DFT results

## La3Sn4Bi (I4/mcm), neutral Bi vacancy, 32-atom cell, from the pure elements
LDA results
remark: doubtful: it includes the strain energy of another functional's geometry
E_f: 2.0 eV

## Ca6Sn2O (Fm-3m), neutral Sn vacancy, 36-atom cell, from the pure elements
r²SCAN+D3(BJ) results
remark: doubtful
E_f: 4.3 eV

## W2Se3Te (P3m1), neutral Se vacancy (site 3 of 6), 36-atom cell, from the pure elements
rev-vdW-DF2 results
E_f: 3.3 eV

## monoclinic ordered CdS0.25Se0.75 (Pm, no. 6), neutral Cd interstitial, 32-atom supercell, referenced to the pure elements
LDA results
remark: doubtful: it includes the strain energy of another functional's geometry
E_f: 1.5 eV

## cubic Ge2Ir (Fm-3m, no. 225), neutral vacancy on the Ir sublattice, Ge-rich case, periodic cell with 24 atoms
r²SCAN results
E_f: 1.4 eV

## orthorhombic ordered InP0.75Sb0.25 (Pmm2, no. 25), neutral vacancy on the P sublattice (site 2 of 2), 32-atom supercell, referenced to the pure elements
PET-OMat-S (machine-learned potential) results
E_f: 2.0 eV

## orthorhombic C4Si3Ti (Amm2, no. 38), neutral interstitial Li atom, 64-atom supercell, referenced to the pure elements
LDA results
remark: doubtful: it includes the strain energy of another functional's geometry
E_f: 0.4 eV

## rhombohedral Al6BP7 (R3m, no. 160), neutral vacancy on the P sublattice (site 4 of 7), 56-atom supercell, referenced to the pure elements
HSE results
remark: doubtful: it includes the strain energy of another functional's geometry
E_f: 4.3 eV